Formula  Space group  Theory  Remark  Largest atomic moment [μB]  Magnetisation [T]  Lead of parallel spins over the best other order [meV per magnetic atom]
Bi2NiHfO6  R3  r2SCAN+U+rVV10  -  1.71  0.00  -1
Li2VF6  P42/mnm  r2SCAN+U  the magnetic order is undecided  0.78  0.13  0.0